Simulation summary

compound & functional & remark & result \\
\hline
tetragonal ZrO2(100)/cubic Lu2O3(110) junction & r2SCAN+rVV10 with HSE06 band edges & - & valence band lineup (ZrO2 measured from Lu2O3) -0.174 eV; conduction band lineup (ZrO2 measured from Lu2O3) -0.198 eV \\
TaN(10-10) [P-6m2]/scheelite-type HfGeO4(112) & r2SCAN+rVV10 with HSE06 band edges & this method failed a lab check: a barrier's change between two metals on one substrate & n-type Schottky barrier 3.13 eV; p-type Schottky barrier 3.11 eV \\
P63/mmc V2AlC(0001) on Pnma NiSi(111) & r2SCAN+rVV10 & - & work of interfacial separation 5.06 J/m^2; shortest interatomic distance across the interface 2.37 angstrom; contact potential 0.163 eV \\
bcc Ta(110)/rhombohedral CuGaO2(01-12) & r2SCAN+rVV10 & - & shortest interatomic distance across the interface 2.04 angstrom; potential step due to the interface dipole 0.551 eV \\
P6/mmm MgB2(10-10) on P-3m1 SnSe2(0001) & r2SCAN+rVV10 & - & shortest interatomic distance across the interface 2.06 angstrom; potential step due to the interface dipole -0.836 eV \\
Sr-terminated SrHfO3(010) with an In(101) overlayer & r2SCAN+rVV10 & this method failed a lab check: a work of adhesion's change between two substrates & work of separation (WoS) 0.700 J/m^2; work of adhesion (lesser of the work of separation and twice the metal surface energy) 0.702 J/m^2; contact angle 69.0 deg \\
cubic BP(110)/orthorhombic SrSnO3(001) junction & r2SCAN+rVV10 with HSE06 band edges & - & valence band lineup (BP measured from SrSnO3) 3.11 eV; conduction band lineup (BP measured from SrSnO3) 1.49 eV \\
baddeleyite-type HfO2(111) with a CuPd(110) overlayer & r2SCAN+rVV10 & this method failed a lab check: a work of adhesion's change between two substrates & work of separation (WoS) 1.29 J/m^2; work of adhesion (lesser of the work of separation and twice the metal surface energy) 1.29 J/m^2; contact angle 110 deg \\